Calculated properties

formula; case; method; remark; C_Q(¹⁷O) [MHz]; η (EFG)
a-InGaZnO4 at a low density of 5.53 g/cm³; "O atom (bonded to 1 Ga and 2 Zn; to 1 Ga and 3 Zn without the defect; 1.60 Å from the defect) at interstitial H (charge -1; as a hydroxyl; nearest metals Ga at 2.2 Å, Zn at 2.4 Å, In at 2.7 Å, Ga at 2.8 Å and Zn at 2.9 Å)"; r²SCAN; "such values missed their lab check; a learned potential made the glass; metals trap two of the electrons, and in HSE06 such forms are almost never as stable as charge +1; includes a lasting rearrangement of the glass"; -2.87; 0.69